Calculated properties

When Pt on Sc's site in cubic Sc2O3 in Ia-3 (on the 24d site with 6 O neighbours at a mean 2.12 Å) is calculated with DFT-HSE06, the distance from the Pt atom to its nearest neighbour, O (charge 0) is 2.01 Å, the displacement of the Pt atom from the lattice site (charge 0) is 0.10 Å, the distance from the Pt atom to its nearest neighbour, O (charge -1) is 1.99 Å, the displacement of the Pt atom from the lattice site (charge -1) is 0.24 Å, the distance from the Pt atom to its nearest neighbour, O (charge -3) is 1.99 Å and the displacement of the Pt atom from the lattice site (charge -3) is 1.21 Å.
We ran DD-RSH-CAM on Pt on La's site in hexagonal La2O3 in P-3m1 (remark: this charge state isn't settled) and found that its distance from the Pt atom to its nearest neighbour, O (charge +7) is 1.97 Å, its displacement of the Pt atom from the lattice site (charge +7) is 0.19 Å, its distance from the Pt atom to its nearest neighbour, O (charge +5) is 1.93 Å, its displacement of the Pt atom from the lattice site (charge +5) is 0.50 Å, its distance from the Pt atom to its nearest neighbour, O (charge +4) is 1.93 Å and its displacement of the Pt atom from the lattice site (charge +4) is 0.45 Å.
We ran DFT-HSE06 on a Pt substitutional on Ti (Pt_Ti) in rhombohedral barium metatitanate and found that its distance from the Pt atom to its nearest neighbour, O (charge 0) is 2.01 Å, its displacement of the Pt atom from the lattice site (charge 0) is 0.19 Å, its distance from the Pt atom to its nearest neighbour, O (charge -1) is 2.03 Å, its displacement of the Pt atom from the lattice site (charge -1) is 0.17 Å, its distance from the Pt atom to its nearest neighbour, O (charge -2) is 2.04 Å and its displacement of the Pt atom from the lattice site (charge -2) is 0.15 Å.